Calculated properties

DFT (LDA) run on Cu1 Ni1 Rh2 [#8] finished: avg. NN distance at the Rh site (12 neighbors) = 2.576 Å